crystal; system; functional; remark; O 1s core-electron binding energy (CEBE) from the adsorbate-free substrate's vacuum level on a scale anchored to one measured line [eV]; O 1s binding energy shift relative to the substrate peak [eV]
a-SiO2 (4.1 Si-CH3/nm²); "O atom (bonded to C and Hf; one of 3 alike) of intact adsorbed Hf(OMe)4, adsorbed at a surface density of 0.69 × 10¹⁴ per cm²"; HSE06 ΔSCF on r2SCAN+rVV10 geometries; "its lab check passed, but had no case like this; one small patch, and a learned potential made the glass"; 536.45; -0.83